{"formula": "LaRh2Si2N", "sg": "I4/mmm", "case": "+3% biaxial strain in the (100) plane", "xc": "r2SCAN+SOC", "near-Fermi-level density of states (DOS, window half-width ≈ 0.2 eV) [states/eV per atom]": 0.375, "strain energy [meV per atom]": 24.29, "half-trace of the in-plane stress tensor (compression negative) [GPa]": 7.893}
{"formula": "Heusler NbCo2Al", "sg": "Fm-3m", "case": "+1.6% biaxial strain in the (001) plane", "xc": "r2SCAN", "ρ [g/cm^3]": 7.420, "average nearest-neighbor distance [angstrom]": 2.586, "min. Nb–1NN distance [angstrom]": 2.586, "longest Nb bond length in the first coordination shell [angstrom]": 2.586, "lattice strain perpendicular to the (001) planes [%]": -1.390}
{"formula": "WNi2Ag", "sg": "P4/mmm", "xc": "HSE06", "remark": "doubtful: it includes the strain energy of another functional's geometry", "E_f [eV/atom]": 0.24}
{"formula": "cristobalite-type aluminum phosphate", "sg": "I-4", "case": "-3% biaxial strain parallel to (001), zero out-of-plane strain", "xc": "PET-OMat-S (machine-learned potential)", "strain energy [meV per atom]": 4.173, "half-trace of the in-plane stress tensor (compression negative) [GPa]": -1.407}